{"formula": "tetragonal Ag2CdGeTe4", "sg": "#82", "case": "point defect Ge_Cd^{0}, 32-atom simulation cell, with respect to the elemental phases", "xc": "DFT-LDA", "remark": "doubtful: it includes the strain energy of another functional's geometry", "E_form [eV]": 1.44}
{"formula": "RbKMgH4", "sg": "I4mm", "case": "neutral antisite Rb on the K sublattice, relative to the pure elements, supercell of 63 atoms", "xc": "DFT-LDA", "remark": "doubtful: it includes the strain energy of another functional's geometry", "E_form [eV]": -0.01}
{"formula": "triclinic PdAu7Ag4", "sg": "#2", "case": "point defect V_Au^{0} (site 2 of 4), 24-atom simulation cell, with respect to the elemental phases", "xc": "DFT-LDA", "remark": "doubtful: it includes the strain energy of another functional's geometry", "E_form [eV]": 1.78}
{"formula": "rhombohedral KLaIn2Cl6", "sg": "#146", "case": "point defect V_Cl^{0} (site 1 of 2), 30-atom simulation cell, with respect to the elemental phases", "xc": "DFT-LDA", "remark": "doubtful: it includes the strain energy of another functional's geometry", "E_form [eV]": 4.36}
{"formula": "rhombohedral Ag4Al3", "sg": "#160", "case": "point defect Ag_i^{0}, Al-rich case, periodic cell with 28 atoms", "xc": "DFT (PBEsol)", "E_form [eV]": 3.92}
{"formula": "trigonal MgLaPt", "sg": "#157", "case": "point defect C_i^{0}, 27-atom simulation cell, with respect to the elemental phases", "xc": "hybrid DFT (HSE06)", "remark": "doubtful: it includes the strain energy of another functional's geometry", "E_form [eV]": 1.40}
{"formula": "MgLaSn", "sg": "P63/mmc", "case": "neutral Mg-on-Sn antisite, 36-atom cell, from the pure elements", "xc": "DFT (r2SCAN)", "E_form [eV]": 1.80}
{"formula": "trigonal Ti2Sn3S6Se4", "sg": "#156", "case": "point defect Se_S^{0} (site 4 of 6), 45-atom simulation cell, with respect to the elemental phases", "xc": "vdW-DF-C09", "remark": "doubtful: it includes the strain energy of another functional's geometry", "E_form [eV]": 0.42}
{"formula": "monoclinic Zr3TiMoC5", "sg": "#8", "case": "point defect B_i^{0}, 30-atom simulation cell, with respect to the elemental phases", "xc": "MS-PBEl", "remark": "doubtful: it includes the strain energy of another functional's geometry", "E_form [eV]": 1.45}
{"formula": "tetragonal ordered Sc3Ga0.25Al0.75", "sg": "#123", "case": "point defect V_Sc^{0} (site 5 of 5), 32-atom simulation cell, with respect to the elemental phases", "xc": "r2SCAN+SOC", "E_form [eV]": 1.54}
{"formula": "rhombohedral VTe2H", "sg": "#160", "case": "point defect v_V^{0}, 28-atom simulation cell, with respect to the elemental phases", "xc": "r2SCAN+D3(BJ)", "E_form [eV]": 3.89}
{"formula": "BaAu2In", "sg": "R-3m", "case": "neutral Au vacancy, 32-atom cell, from the pure elements", "xc": "hybrid DFT (HSE06)", "remark": "doubtful: it includes the strain energy of another functional's geometry", "E_form [eV]": 0.76}
{"formula": "InGa2Al4P7", "sg": "Imm2", "case": "neutral P vacancy (site 6 of 7), 28-atom cell, from the pure elements", "xc": "N12", "remark": "doubtful: it includes the strain energy of another functional's geometry", "E_form [eV]": 3.43}
{"formula": "tetragonal LaCu2GeSi", "sg": "#107", "case": "point defect Cu_La^{0}, 25-atom simulation cell, with respect to the elemental phases", "xc": "hybrid DFT (HSE06)", "remark": "doubtful: it includes the strain energy of another functional's geometry", "E_form [eV]": 5.10}
{"formula": "trigonal LaAgCdP2", "sg": "#156", "case": "point defect V_P^{0} (next to 3 Ag, 1 Cd and 3 La), 45-atom simulation cell, with respect to the elemental phases", "xc": "r2SCAN+D3(BJ)-ATM", "E_form [eV]": 2.94}
{"formula": "HfZrFe4", "sg": "F-43m", "case": "neutral Zr vacancy, 24-atom cell, from the pure elements", "xc": "PET-OMat-S (machine-learned potential)", "E_form [eV]": 2.89}
{"formula": "trigonal ordered Hf0.5Zr0.25Ti0.25S2", "sg": "#156", "case": "point defect V_S^{0} (site 8 of 8), 36-atom simulation cell, with respect to the elemental phases", "xc": "r2SCAN+D3(BJ)", "E_form [eV]": 4.48}
{"formula": "rhombohedral HfZr2V2N5", "sg": "#166", "case": "point defect v_N^{0} (next to 3 Hf and 3 V), 40-atom simulation cell, with respect to the elemental phases", "xc": "DFT (PBEsol)", "remark": "doubtful: the cells may be in different spin or electronic states, so their differences needn't come from the stated change", "E_form [eV]": 2.10}
{"formula": "IrCuAl2", "sg": "Fm-3m", "case": "neutral Al vacancy, 32-atom cell, from the pure elements", "xc": "PET-OMat-S (machine-learned potential)", "E_form [eV]": 1.65}
{"formula": "monoclinic ordered Cd0.5Zn0.5S0.75Te0.25", "sg": "#6", "case": "point defect V_S^{0} (site 1 of 3), 32-atom simulation cell, with respect to the elemental phases", "xc": "r2SCAN+SOC", "remark": "doubtful: it includes the strain energy of another functional's geometry", "E_form [eV]": 3.48}
{"formula": "cubic NbIr7", "sg": "#225", "case": "point defect V_Ir^{0} (next to 10 Ir and 2 Nb), Nb-rich case, periodic cell with 32 atoms", "xc": "DFT (r2SCAN)", "remark": "doubtful", "E_form [eV]": 1.89}
{"formula": "Mg14AgIn", "sg": "P4/mmm", "case": "neutral Mg vacancy (site 2 of 5), 32-atom cell, from the pure elements", "xc": "DFT (r2SCAN)", "E_form [eV]": 0.97}
{"formula": "trigonal Hf2ZrSiC4", "sg": "#156", "case": "point defect V_Hf^{0} (site 2 of 2), 32-atom simulation cell, with respect to the elemental phases", "xc": "DFT (r2SCAN)", "E_form [eV]": 8.92}
{"formula": "hexagonal Zr5AlSn3", "sg": "#193", "case": "point defect V_Zr^{0} (7-fold site), 36-atom simulation cell, with respect to the elemental phases", "xc": "DFT (r2SCAN)", "E_form [eV]": 2.51}